formula  symmetry  case  method  remark  result
rhombohedral BaTiO3  R3m  Mn on Ti's site  DFT-HSE06  the carriers may be the host's own; a charge may not be stable; this method missed its lab check  lowest stable charge -3 e
YF3(010)  -  ligand transfer F* + Si(CH3)4 → CH3* + SiF(CH3)3, which hands CH3 to a top Y atom (originally bonded to 8 F), 1.66 nm² cell  r2SCAN+rVV10  -  Bader charge of the reacting Y atom at the transition state 2.37 e; Bader charge of the reacting F atom at the transition state -0.90 e; Bader charge of the reacting Si atom at the transition state 2.94 e; Bader charge of the reacting C atom at the transition state -0.53 e
α-cristobalite SiO2(101) with 4.9 single silanols per nm²  -  reaction Zr-O-H* + TiCl4 → Zr-O-TiCl3* + HCl (next cycle's ligand exchange; following O-H* + ZrCl4 → O-ZrCl3* + HCl and then O-ZrCl3* + H2O → O-ZrCl2(OH)* + HCl and then O-ZrCl2(OH)* + H2O → O-ZrCl(OH)2* + HCl and then O-ZrCl(OH)2* + H2O → O-Zr(OH)3* + HCl; the grafted Zr is bonded to one O and one OH of the surface), 1.63 nm² cell  HSE06-D3(BJ)//r2SCAN+rVV10  -  calculated gap of the thin slab with its surface states (before the step) 7.47 eV; highest occupied level of the slab (before the step, relative to vacuum) -8.60 eV; lowest unoccupied level of the slab (before the step, relative to vacuum) -1.13 eV
zircon-type hafnium silicate  -  defect pair of Ti at the Hf position and F at the O position (Ti(Hf)–F(O)), charge -1, spin 1, about Cs symmetry, nucleus: F with 1 Si at 1.65 Å and 1 Hf at 2.24 Å, part of the defect, 2.75 Å from the atom with the most spin  DD-PBE0 on HSE06 geometries  -  isotropic ¹⁹F hyperfine coupling a 136 MHz; axial ¹⁹F hyperfine coupling b (A∥ = a + 2b) 10.8 MHz; net spin on the atom (in its Voronoi cell) 0.033 electrons
NH2 on 1 ML H-capped 4H-SiC(000-1) (one H atop each top C)  -  coverage 1.02 per nm², reacted: NH3 (with H from the surface, unbound)  RPBE-D3//r2SCAN+rVV10  not checked against measurements; other products may be lower  reactive adsorption energy from the gas (negative if exothermic) -0.71 eV
interstitial O in amorphous In-Ga-Zn oxide (In:Ga:Zn = 3:1:1)  -  at a site where it rests at charge 0 as a peroxide ion, with O bonded to Zn at 1.99 Å, In at 2.18 Å, and O bonded to In at 2.15 Å, In at 2.24 Å, In at 2.64 Å  HISS  a learned potential made the glass; not checked against measurements, and a related check on crystals missed; a single hole may be bound too weakly; one site in one model; includes a lasting rearrangement of the glass  transition level below conduction band (-1/-2) 1.48 eV; transition level above valence band (-1/-2) 1.60 eV
reaction Pt(CH3)3(Cp)* → Pt(CH3)2(Cp)* + CH3* on Si-terminated PtSi(011) (axes b < a < c) precovered with 3.8 N(CH3)2 per nm²  -  1.58 nm² of surface per periodic cell  harmonic transition-state theory on r2SCAN+rVV10//rev-vdW-DF2  the same calculation in rev-vdW-DF2 missed its lab check on clean surfaces' barriers; may be too fast, as any rise to the separated fragments isn't counted  log10 of the forward rate constant in s⁻¹ (200 °C) 2.6; log10 of the forward rate constant in s⁻¹ (300 °C) 4.3; log10 of the forward rate constant in s⁻¹ (400 °C) 5.5; log10 of the reaction probability per collision from the gas (300 °C, if the layer doesn't block it) -9.0
gas-phase dissociation YCl2(NEtMe) → YCl2 + NEtMe  -  -  CCSD(T)//ωB97X-D3(BJ)  not checked against measurements  bond dissociation energy at 0 K 3.89 eV
ruthenium  #194  ordered substitutional alloy with Sn occupying 1/16 of the Ru sites, neutral Ru15Sn supercell, space group P-6m2, uniaxial tension along [0001], all other stress components relaxed  RPBE  -  true tensile stress (at 1% tensile strain) 4.14 GPa; true tensile stress (at 2.5% tensile strain) 9.88 GPa; true tensile stress (at 5% tensile strain) 18.2 GPa; true tensile stress (at 7.5% tensile strain) 24.4 GPa; true tensile stress (at 10% tensile strain) 27.6 GPa; true tensile stress (at 12.5% tensile strain) 27.9 GPa
one He atom on free-standing graphene with a 16-atom hole (four rings, fused as in pyrene) whose 10 rim atoms each carry one F  -  in its physisorption well  RPBE-D3(0) on r2SCAN+rVV10 geometries  the spin state depends on the k-mesh  net spin moment 0.01 μB
SiH3I* dissociation to SiH2I* and H* on NiSi(010) with mixed Ni/Si termination (indexed with b < a < c)  -  -  optB88-vdW//rev-vdW-DF2  not checked against measurements  reaction energy (each species adsorbed separately) -0.60 eV
initially bare amorphous InGaZnO4, then modified (added HCl: 7.7 per nm²)  -  recoil ejection of GaCl from the surface, kick along the outward normal to the group GaCl as a whole with ligands that it shared with its neighbours, which has 3 Ga-O, 1 Ga-Cl and 1 Cl-Zn bonds to the surface and whose Ga lies 4.11 Å below the highest atom, 1.16 nm² cell at 0 K  DFT-r2SCAN  a learned potential made the glass  mean length of its Ga-O bonds to the surface (before the kick) 1.90 Å; length of its Ga-Cl bond to the surface (before the kick) 2.36 Å; length of its Cl-Zn bond to the surface (before the kick) 2.58 Å; Ga-Cl bond length within the group (before the kick) 2.26 Å; total Bader charge of the group (before the kick) 1.19 e; Bader charge of the kicked Ga (before the kick) 1.82 e
zirconium silicate  #141  defect pair of a missing Si atom and F at the O position (v(Si)–F(O)), charge 0, spin 1/2, about Cs symmetry, nucleus: Zr with 8 O at 2.14 to 2.20 Å, 2.16 Å from the atom with the most spin  r2SCAN on HSE06 geometries  the isotropic part is numerically unsure by about 3 MHz; the isotropic part lacks core polarization; in a test radical the isotropic part was over 25% off the all-electron value  isotropic ⁹¹Zr hyperfine coupling a 4.53 MHz
O-doped GaP (F-43m, 7.7×10²⁰ cm⁻³, 3.12% of P sites substituted)  -  periodically doped with neutral impurities, r2SCAN cell parameters from before doping, excluding SOC  TASK on r2SCAN geometries  not checked against measurements  calculated mean energy of the minority-spin impurity band in the gap (above the valence band edge) 1.91 eV; calculated bottom of the minority-spin impurity band in the gap (above the valence band edge) 1.46 eV; calculated top of the minority-spin impurity band in the gap (above the valence band edge) 2.04 eV; filling of the minority-spin impurity band in the gap 7 %; share on O of the minority-spin impurity band in the gap 8 %; share on O's neighbors of the minority-spin impurity band in the gap 37 %
Ga-Zn-O in the amorphous phase (Ga:Zn at. ratio 1:5)  -  O atom (bonded to 1 Ga and 3 Zn; 3.53 Å from the defect) at interstitial H (charge +1; as a hydroxyl; nearest metals Zn at 2.3 Å, Zn at 2.3 Å, Zn at 2.5 Å, Zn at 2.6 Å and Zn at 2.6 Å)  LAK on r2SCAN geometries  such values missed their lab check; a learned potential made the glass  quadrupole coupling C_Q of ¹⁷O 3.27 MHz
HfZrO4  Pc  La on Zr's site next to Y on Zr's site, polar orthorhombic phase, Hf and Zr in alternate (001) planes, charge 0, atom: O with 1 O at 1.50 Å, 1 Hf at 2.13 Å, 1 Y at 2.16 Å and 1 La at 2.96 Å, 2.2 Å from the defect  HSE06 ΔSCF on r2SCAN geometries  such values missed their lab check  core-level O 1s binding-energy shift (relative to the same site in the perfect crystal) 2.97 eV; core-level O 1s binding-energy shift (relative to the mean over O's sites in the perfect crystal) 2.73 eV
N_i point defect near the SiO2-on-Si3N4 interface  -  d = 3.1 Å into a-Si3N4 (interface 1), coordination 1 N + 2 Si for charge +1 and 3 Si for charge -3  DFT-HSE06  one site in one model; shallow levels aren't counted  stable charge with the Fermi level at the VBM of amorphous Si3N4 1 e; stable charge with the Fermi level at the CBM of amorphous Si3N4 -3 e
Ga-Zn-O in the amorphous phase (Ga:Zn at. ratio 1:2)  -  Zn atom (with a share of the trapped electrons; neighbours O at 1.96, 2.04 and 2.10 Å; nearest metal Ga at 2.44 Å; 3.69 Å from the defect) at interstitial H (charge -1; as a hydroxyl; nearest metals Ga at 2.4 Å, Zn at 2.5 Å, Zn at 2.5 Å, Zn at 2.7 Å and Zn at 2.7 Å)  r2SCAN ΔSCF  not checked against measurements; a learned potential made the glass; metals trap two of the electrons, and in HSE06 such forms are almost never as stable as charge +1; includes a lasting rearrangement of the glass; without the cell's charged background, about 0.2 eV higher per unit of positive charge  core-level Zn 2p binding-energy shift (relative to its element's mean in the defect-free film) 0.25 eV
(001) face of bare monoclinic HfO2  -  ordered monolayer of the carboxylic acid C8H8O2 (R-COOH → RCOO* + H*, R = benzyl, H* on a surface anion), grafting density 2.53 molecules/nm², 2 per simulation cell  rev-vdW-DF2  this kind of calculation missed its lab check; such changes were mostly too negative; the surface may rebuild to a lower form; includes a rearrangement of the surface  change in work function on coating (the step in the vacuum level, with no band bending) -1.52 eV
SiH2Cl2 on the Si-terminated CoSi2(111) surface with a precoverage of 3.4 EtCp per nm²  -  1.49 nm² of surface per periodic cell  optB88-vdW//rev-vdW-DF2  the same calculation in rev-vdW-DF2 missed its lab check on clean surfaces; the layer has a lower arrangement that the search missed  adsorption energy (negative if bound) -0.54 eV
gallium nitride  -  B in an interstitial position (B(i)), q = +1, without phonon-carrier scattering, orientational average  HSE06 (partly with r2SCAN force constants) + T-matrix and Boltzmann transport  the same calculation in r2SCAN missed its lab check on dopants that give free carriers; the defect's scattering is probably a little low  lattice thermal conductivity at 300 K (1e17 defects/cm³) 238 W/(m K); lattice thermal conductivity at 300 K (1e18 defects/cm³) 235 W/(m K); lattice thermal conductivity at 300 K (1e19 defects/cm³) 210 W/(m K); lattice thermal conductivity at 300 K (1e20 defects/cm³) 126 W/(m K); lattice thermal conductivity at 300 K (1e21 defects/cm³) 49.3 W/(m K)
silicon  -  defect pair of a substitutional Se dopant and a substitutional Pt dopant (Se(Si)–Pt(Si)), charge +1, spin 1/2, about C1 symmetry, nucleus: Si with 4 Si at 2.35 to 2.36 Å, 5.93 Å from the atom with the most spin  DFT-HSE06  sensitive to the k-mesh; the isotropic part lacks core polarization  principal ²⁹Si hyperfine value (smallest in size) -23.1 MHz; principal ²⁹Si hyperfine value (middle in size) -23.7 MHz; principal ²⁹Si hyperfine value (largest in size) -37.2 MHz
amorphous Si28B6P4O75 (BPSG, 3 B : 2 P : 14 Si)  -  reaction P-O + H2S → P-SH + H-O of one molecule with one P-O bond, at one 1.58 Å bond picked for a low transition state, with the attacked P bonded to 4 O, and the leaving O to 1 P and 1 Si at an angle of 131° to the bond, before the molecule comes  r2SCAN+rVV10  the glass is a bond-switching model  Bader charge of the attacked P 3.77 e; Bader charge of the leaving O -1.59 e
In-Zn-O in the amorphous phase (In:Zn at. ratio 1:1)  -  In atom (with a share of the trapped electrons; neighbours O at 2.12, 2.23, 2.36 and 2.39 Å; nearest metal Zn at 2.63 Å; 1.79 Å from the defect) at an O vacancy with one H 4.1 Å away (charge -1; as H on metal; the missing O was bonded to 2 In and 2 Zn; the metals nearest to the vacant site are Zn at 1.6 Å, In at 1.8 Å, In at 2.5 Å, In at 3.1 Å and Zn at 3.3 Å)  LAK ΔSCF on r2SCAN geometries  not checked against measurements; a learned potential made the glass; metals trap two of the electrons, and in HSE06 such forms are almost never as stable as charge +1; without the cell's charged background, about 0.2 eV higher per unit of positive charge  core-level In 3d binding-energy shift (relative to its element's mean in the defect-free film) -0.07 eV
tetragonal (P4mm) BaTiO3(001) sandwiched between short-circuited Al(001) electrodes  -  16 cation planes thick, ending in TiO2 below and BaO above, fcc Al strained to fit the film, started as one domain, polarized away from the top interface, planes counted from the interface that the polarization points away from  r2SCAN+rVV10  not checked against measurements; an electrode reconstructed  mean cation Bader charge in cation plane 7 1.56 e; mean cation Bader charge in cation plane 8 2.28 e; mean cation Bader charge in cation plane 9 1.56 e; mean cation Bader charge in cation plane 10 2.28 e; mean cation Bader charge in cation plane 11 1.56 e; mean cation Bader charge in cation plane 12 2.27 e
an SnS-type monolayer of Pb2STe (Pb and S above, Pb and Te below)  -  in a form with no polar shift, on the polar form's lattice  DFT-PBEsol  not checked against measurements  energy relative to the polar form 47.73 meV per 4-atom cell
bare Ta(110)  -  C atom (bonded to 3 H and C; one of 2 alike) of intact adsorbed acetylacetone (enol), coverage 0.81 per nm²  r2SCAN+rVV10  -  shortest bond length C-H 1.09 Å; longest bond length C-H 1.10 Å; bond length C-C 1.50 Å; height above the adsorbate-free surface's top heavy atom 3.4 Å
the aqueous cleavage of the Si-O bond of SiH(CH3)2-OSiH3 (a cluster model of a silylated oxide or low-k film) by water (helped by H3PO4)  -  3 further explicit waters, etchant at 1 mol/L, associative path  r2SCAN-D4/SMD//B3LYP-D4  this method missed its lab check  Gibbs energy barrier at 25 °C (largest rise from the reactants or any minimum reached first) 92.5 kJ/mol; log10 of the Eyring rate per bond in s⁻¹ (25 °C, 1 mol/L of etchant) -3.4
adsorbate-free W2N(001) (tetragonal, β-Mo2N prototype)  -  ordered monolayer of the amine C8H19N (R-NH2 → RNH2*, R = octyl), grafting density 5.46 molecules/nm², 1 per simulation cell  optB88-vdW on rev-vdW-DF2 geometries  not checked against measurements; the uncoated surface has a lower, rebuilt form  reaction energy per molecule (from the uncoated surface and the gas, negative if favourable) -2.15 eV
second transition state in the aqueous cleavage of the Si-Si bond of SiH(SiH3)(OH)-SiH3 (a cluster model of silicon) by F⁻ with NH4⁺  -  3 further explicit waters, etchant at 1 mol/L, its parts already together, associative path; at this point: Si-Si breaks  B3LYP-D4/C-PCM  -  Si-Si distance (bond to the leaving group) 2.993 Å; magnitude of the imaginary frequency 122 cm-1
bare Al(111)  -  ordered monolayer of the carboxylic acid C7H5F9O2 (R-COOH → RCOO* + ½ H2, R = 1H,1H,2H,2H-perfluorohexyl), 2.9 molecules per nm², 1 per cell  r2SCAN+rVV10 on rev-vdW-DF2 geometries  not checked against measurements; a thicker slab binds a little more weakly  reaction energy per molecule (from the uncoated surface and the gas, negative if favourable) -2.26 eV
manganese substituting for cobalt at the B20 CoSi(001)–O-terminated α-quartz SiO2(0001) coincidence interface  -  substituting on the most compressed Co site, one solute atom per 1.54 nm², matched at 8:7 surface cells, rotated by 0°, SiO2 strained by 2.9% and 1.8%  DFT-r2SCAN  not checked against measurements; an idealized interface, with no sites tried inside the SiO2; the partner has distorted; r2SCAN probably overstates its magnetism; the host has moments that may be an artifact; the interface was relaxed in a higher electronic state  segregation energy from a substitutional site in bulk CoSi (negative if bound) -0.22 eV